crystal	symmetry	method	remark	enthalpy of mixing ΔH_mix from the P4/nmm end members SrSbP and SrSbBi [meV/atom]
Sr4Sb4Bi3P	I4mm	LAK	doubtful: it includes the strain energy of another functional's geometry	32.62